Simulation summary

the polar Pca2₁ phase of HfO2 with 6.25 cat.% Y and 6.25 cat.% Nb (on a (001) polar-phase template at +2% epitaxial strain, in its own energetically favored orientation, one Hf28Y2Nb2O64 quasirandom configuration) was studied in r2SCAN (remark: not checked against measurements), where its shortest cell edge in the pseudocubic setting equals 4.990 Å, its pseudocubic lattice parameter b_pc, with a_pc ≤ b_pc ≤ c_pc equals 5.143 Å and its largest pseudocubic lattice parameter equals 5.363 Å.
the antipolar Pbca phase of ZrO2 with 6.25% Sn substitution on the cation sublattice (on a (111) polar-phase template at +2% epitaxial strain, in its own energetically favored orientation, one Zr30Sn2O64 quasirandom configuration) was studied in r2SCAN (remark: not checked against measurements), where its shortest cell edge in the pseudocubic setting equals 5.096 Å, its pseudocubic lattice parameter b_pc, with a_pc ≤ b_pc ≤ c_pc equals 5.136 Å and its largest pseudocubic lattice parameter equals 5.318 Å.
Within PBEsol, Sn-doped t-Hf0.5Zr0.5O2 (P42/nmc, 6.25% Sn on cation sites) (on a (111) polar-phase template at -2% epitaxial strain, in its own energetically favored orientation, one Hf15Zr15Sn2O64 quasirandom configuration) (remark: not checked against measurements; the tetragonal cell is distorted, and is tetragonal only on average) is found to have a shortest cell edge in the pseudocubic setting of 5.105 Å, a pseudocubic lattice parameter b_pc, with a_pc ≤ b_pc ≤ c_pc of 5.109 Å and a largest pseudocubic lattice parameter of 5.274 Å.
Within r2SCAN+rVV10, Al-doped monoclinic ZrO2 (P21/c) with Al on 12.5% of cation sites and charge-compensating vacancies on 3.12% of O sites (on a (111) polar-phase template at +2% epitaxial strain, in its own energetically favored orientation, one Zr28Al4O62 quasirandom configuration) (remark: not checked against measurements) is found to have a shortest cell edge in the pseudocubic setting of 4.928 Å, a pseudocubic lattice parameter b_pc, with a_pc ≤ b_pc ≤ c_pc of 5.116 Å and a largest pseudocubic lattice parameter of 5.331 Å.
Within r2SCAN+rVV10, antipolar orthorhombic (Pbca) Hf0.5Zr0.5O2 with Sc on 9.38% of the cation sites and P on 9.38% of the cation sites (stress-free, one quasi-random Hf13Zr13Sc3P3O64 cell) (remark: not checked against measurements) is found to have a shortest cell edge in the pseudocubic setting of 4.976 Å, a pseudocubic lattice parameter b_pc, with a_pc ≤ b_pc ≤ c_pc of 5.083 Å and a largest pseudocubic lattice parameter of 5.233 Å.
ZrO2, antipolar o-phase (Pbca), Sr on 3.12% of cation sites, 1.56% of O sites vacant for charge compensation and another 3.12% of O sites vacant without compensation (0 GPa, Zr31SrO61 quasirandom supercell, single configuration) was studied in LDA (remark: not checked against measurements), where its shortest cell edge in the pseudocubic setting equals 4.987 Å, its pseudocubic lattice parameter b_pc, with a_pc ≤ b_pc ≤ c_pc equals 5.041 Å and its largest pseudocubic lattice parameter equals 5.210 Å.
Within LDA, polar orthorhombic (Pca21) ZrO2 (clamped to the polar phase's (101) plane at +2% biaxial strain, in its own lowest orientation) (remark: not checked against measurements) is found to have a shortest cell edge in the pseudocubic setting of 5.041 Å, a pseudocubic lattice parameter b_pc, with a_pc ≤ b_pc ≤ c_pc of 5.117 Å and a largest pseudocubic lattice parameter of 5.219 Å.
t-phase HfO2 (P42/nmc) with 6.25% Lu (cation-site basis) and 1.56% compensating O vacancies (O-site basis) (on a (001) polar-phase template at +2% epitaxial strain, in its own energetically favored orientation, one Hf30Lu2O63 quasirandom configuration) was studied in r2SCAN (remark: not checked against measurements; the tetragonal cell is distorted, and is tetragonal only on average), where its shortest cell edge in the pseudocubic setting equals 5.088 Å, its pseudocubic lattice parameter b_pc, with a_pc ≤ b_pc ≤ c_pc equals 5.141 Å and its largest pseudocubic lattice parameter equals 5.360 Å.
scandium- and hydrogen-doped tetragonal HfO2 (space group P42/nmc) with Sc on 6.25% of the cation sites and H on 3.12% of the anion sites (0 GPa, Hf30Sc2O62H2 quasirandom supercell, single configuration) was studied in HSE06 (remark: not checked against measurements), where its shortest cell edge in the pseudocubic setting equals 5.058 Å, its pseudocubic lattice parameter b_pc, with a_pc ≤ b_pc ≤ c_pc equals 5.061 Å and its largest pseudocubic lattice parameter equals 5.184 Å.
antipolar orthorhombic ZrO2 (space group Pbca) in which vanadium substitutes for 6.25% of the cations and nitrogen for 3.12% of the anions (0 GPa, Zr30V2O62N2 quasirandom supercell, single configuration) was studied in PBEsol (remark: not checked against measurements), where its shortest cell edge in the pseudocubic setting equals 5.003 Å, its pseudocubic lattice parameter b_pc, with a_pc ≤ b_pc ≤ c_pc equals 5.059 Å and its largest pseudocubic lattice parameter equals 5.230 Å.
Mg-doped monoclinic HfO2 (P21/c) with Mg on 6.25% of cation sites and charge-compensating vacancies on 3.12% of O sites (on a (111) polar-phase template at -2% epitaxial strain, in its own energetically favored orientation, one Hf30Mg2O62 quasirandom configuration) was studied in r2SCAN+rVV10 (remark: not checked against measurements; the monoclinic phase is strongly distorted), where its shortest cell edge in the pseudocubic setting equals 5.036 Å, its pseudocubic lattice parameter b_pc, with a_pc ≤ b_pc ≤ c_pc equals 5.120 Å and its largest pseudocubic lattice parameter equals 5.282 Å.
antipolar orthorhombic Pbca HfO2 with cation fractions of 6.25% aluminum and 6.25% niobium (on a (001) polar-phase template at +2% epitaxial strain, in its own energetically favored orientation, one Hf28Al2Nb2O64 quasirandom configuration) was studied in r2SCAN+rVV10 (remark: not checked against measurements), where its shortest cell edge in the pseudocubic setting equals 4.880 Å, its pseudocubic lattice parameter b_pc, with a_pc ≤ b_pc ≤ c_pc equals 5.079 Å and its largest pseudocubic lattice parameter equals 5.339 Å.